Computed values

BaPdSc$_2$O$_6$ (P2$_1$/c); r²SCAN; net spin moment 0.00 μ_B/atom
Zr$_2$AuIn$_2$ (P$\bar{4}$m2); r²SCAN (remark: the magnetic order is undecided); net spin moment 0.05 μ_B/atom
C2 Ca2 Cr1 N2 Zr1 (P63/mmc); r²SCAN; net spin moment 0.00 μ_B/atom
HfMnSn2 (I4/mmm); r²SCAN (remark: the magnetic order is undecided); net spin moment 0.02 μ_B/atom
Mg$_5$P$_2$Te$_2$ (P2$_1$/m); r2SCAN+rVV10; net spin moment 0.00 μ_B/atom
CaMgCo$_2$N$_2$ (P$\bar{4}$m2); GGA-PBEsol; net spin moment 0.00 μ_B/atom
HfIrSiTe$_6$ (P2/m); r2SCAN+rVV10; net spin moment 0.00 μ_B/atom
Ta4Ge (Pnnm); r²SCAN; net spin moment 0.00 μ_B/atom
Ga$_4$Al$_{10}$O$_{17}$ (R$\bar{3}$m); r²SCAN; net spin moment 0.00 μ_B/atom
Y$_3$MgSn$_2$ (P$\bar{6}$2m); r²SCAN; net spin moment 0.49 μ_B/atom
Ba$_2$Sc$_2$Se$_5$ (Pnma); r²SCAN; net spin moment 0.00 μ_B/atom
Sr$_2$In$_3$N$_2$ (Cmcm); r²SCAN; net spin moment 0.00 μ_B/atom
Cu$_2$RuO$_3$ (C2/m); r²SCAN; net spin moment 0.33 μ_B/atom
La$_2$CoSb$_3$ (P4/nmm); r2SCAN+rVV10 (remark: the magnetic order is undecided); net spin moment 0.18 μ_B/atom
Sc$_2$SbTe$_5$ (P1); r2SCAN+rVV10; net spin moment 0.00 μ_B/atom
Sc$_4$PtGa$_3$ (Amm2); revTPSS; net spin moment 0.00 μ_B/atom
HfZrCo$_4$Si$_2$ (P$\bar{1}$); r²SCAN; net spin moment 0.00 μ_B/atom
K$_2$Mn$_2$O$_3$ (P2$_1$/c); r2SCAN+U; net spin moment 0.00 μ_B/atom
CrFe2P3 (Pnma); r²SCAN; net spin moment 0.00 μ_B/atom
Sc$_2$GaTiO$_5$ (P$\bar{1}$); r2SCAN+U (remark: the magnetic order is undecided); net spin moment 0.07 μ_B/atom
molybdenum monoarsenide (P$\bar{6}$m2); r2SCAN+rVV10; net spin moment 0.00 μ_B/atom
Cu$_3$Co$_3$O$_8$ (C2/m); r2SCAN+U; net spin moment 0.00 μ_B/atom
CaCuMgVSe$_4$ (P$\bar{1}$); r²SCAN (remark: the magnetic order is undecided); net spin moment 0.10 μ_B/atom
Ti$_{11}$CrAl$_6$N$_6$ (P31m); r²SCAN; net spin moment 0.00 μ_B/atom
RbAgSnBi$_2$ (P2); r²SCAN; net spin moment 0.00 μ_B/atom
FeO$_3$ (Im$\bar{3}$); r²SCAN; net spin moment 0.00 μ_B/atom
AgInZrTe$_4$ (Cm); r2SCAN+rVV10; net spin moment 0.00 μ_B/atom
TiV2S7 (P-1); r2SCAN+rVV10 (remark: the magnetic order is undecided); net spin moment 0.10 μ_B/atom
IrAsS$_3$ (Cc); r2SCAN+rVV10; net spin moment 0.00 μ_B/atom
Ir$_2$MoO$_7$ (P4$_2$/mmc); r2SCAN+rVV10; net spin moment 0.00 μ_B/atom
AlPO4-34 (R-3); r²SCAN; net spin moment 0.00 μ_B/atom
Ac$_2$MgIn (Fm$\bar{3}$m); r²SCAN; net spin moment 0.00 μ_B/atom